DFT results

Q: What does GGA-PBEsol give for a neutral O vacancy (site 1 of 2) in SrCaAu4O8 in I-4 (28-atom cell, from the pure elements)?
A: The defect formation energy is 2.21 eV.

Q: What does PET-MAD-S 1.6 (machine-learned potential) give for the (11-20) surface of Cd2HgSeTe2 in P3m1 (6.8 Å film)?
A: The γ_surf is 0.28 J/m2.

Task: estimate the WC result for tetragonal AlGaN2 (aluminum gallium nitride) in P4/mmm, No. 123 (remark: doubtful: it includes the strain energy of another functional's geometry).
Answer: alloy formation enthalpy from the Fm-3m parent compounds AlN and GaN 34.95 meV atom⁻¹

Task: estimate the GGA-PBEsol result for the (010) surface of orthorhombic GaIn2N2As in Imm2, No. 44 (3.7 Å film).
Answer: electron work function 3.72 eV

Q: What does LDA give for a neutral Ga-site vacancy (V_Ga) (site 2 of 2) in hexagonal Ga2AlN3 (gallium aluminum nitride) in P63mc, No. 186 (36-atom cell)?
A: The M_tot per cell is 3 Bohr magnetons and the highest spin moment of any atom is 0.270 Bohr magnetons.

Task: estimate the LDA (VWN) result for a (001)-oriented film of Ag-Cu-Al compound Ag2CuAl2 (about 9 Å thick ({110} on the underlying tetragonal axes)).
Answer: density of electronic states g(E) within roughly 0.2 eV on either side of the Fermi level 0.315 states/eV per atom

Task: estimate the PW91 result for a neutral Si-site vacancy (V_Si) (site 2 of 2) in monoclinic Be4HfTi3Si4 (beryllium hafnium titanium silicide) in P2/m, No. 10 (24-atom cell, from the pure elements) (remark: doubtful: it includes the strain energy of another functional's geometry).
Answer: defect formation energy 2.79 eV

Task: estimate the PBE+D3(BJ) result for a neutral Te-site vacancy (V_Te) (site 4 of 9) in triclinic InBi4SbTe9 in P1, No. 1 (30-atom cell).
Answer: average nearest-neighbor outward relaxation at the defect site -0.014 Å and largest atomic shift in the host crystal 0.150 Å